First-principles data

| Compound | Functional | Remark | Result |
|---|---|---|---|
| adjacent in-plane (P_Se)2 pair in free-standing monolayer 2H-WSe2 | DFT-HSE06 | a lower bound, as the guest's own compounds aren't counted; not checked against measurements | ΔH_f of the neutral defect, W-rich, P referenced to black P 1.14 eV; ΔH_f of the neutral defect, Se-rich, P referenced to black P 3.08 eV |
| Al on W's site beside a vacancy of S in free-standing monolayer 2H-WS2 | rev-vdW-DF2 | not checked against measurements | formation energy when neutral (from fcc Al, bcc W and α-S) 4.86 eV |
| substrate-free 1L 2H-MoS2 with one Cs adatom | rev-vdW-DF2 | depends on the cell's size; not checked against measurements | neutral defect formation energy referenced to bcc Cs -1.26 eV |